compound & symmetry & case & functional & remark & result \\
\hline
α-Al2O3 & R-3c, rhombohedral & complex of C on the Al site and Y on the Al site, lowest formation energy configuration for each q & HSE06 & the supercell may bias an open shell's anisotropy; not checked against measurements & formation energy relative to the unstrained crystal at -1.5% hydrostatic volume strain, defect charge 0 329 meV; formation energy relative to the unstrained crystal at +1.5% hydrostatic volume strain, defect charge 0 -333 meV; E_form(ε_biax = -2%) − E_form(ε_biax = 0), (001) plane, q = 0 388 meV; change in defect formation energy at -1% strain under uniaxial stress along [100] for charge state 0, most favorable orientation 26 meV; change in defect formation energy at +1% strain under uniaxial stress along [100] for charge state 0, most favorable orientation -118 meV \\
GaN (gallium nitride) & - & complex of Mg on the Ga site and Mn on the Ga site, lowest formation energy configuration for each q & HSE06 & not checked against measurements & formation energy relative to the unstrained crystal at -1.5% hydrostatic volume strain, defect charge 0 38 meV; formation energy relative to the unstrained crystal at +1.5% hydrostatic volume strain, defect charge 0 -41 meV; E_form(ε_biax = -2%) − E_form(ε_biax = 0), (001) plane, q = 0 160 meV; E_form(ε_biax = +2%) − E_form(ε_biax = 0), (001) plane, q = 0 -203 meV; change in defect formation energy at -1% strain under uniaxial stress along [100] for charge state 0, most favorable orientation -1 meV; change in defect formation energy at +1% strain under uniaxial stress along [100] for charge state 0, most favorable orientation -71 meV \\